alpha-cristobalite SiO$_{2}$ (101) surface, single silanol coverage 4.9 /nm², reaction O-Zr(NMe2)3* + H → O-Zr(NMe2)2* + HNMe2 (ligand's removal by a hydrogen atom; following O-H* + Zr(NMe2)4 → O-Zr(NMe2)3* + HNMe2; the grafted Zr is bonded to one O and one OH of the surface), periodic surface cell, 1.63 nm²
functional: rev-vdW-DF2//r2SCAN+rVV10
remark: not checked against measurements; a lower path may exist; an electron probably moves on adsorption; the surface has already gained unpaired spins
activation barrier (from the adsorbed state): 0.23 eV

clean 2×1-reconstructed Si(001) surface containing rebonded SB steps, reaction AsH2C(CH3)3(g) → AsHC(CH3)3* + H* (dissociative adsorption) at the two atoms of the upper terrace's last dimer (bare Si and bare Si), periodic surface cell, 4.73 nm²
functional: RPBE//r2SCAN+rVV10
remark: r2SCAN+rVV10 missed its lab check on barriers; a bare dimer is flat rather than buckled in some state; other bonds change too; the steps were kept buckled, though a level form with spins is lower in some methods
activation barrier (from the adsorbed state): 0.64 eV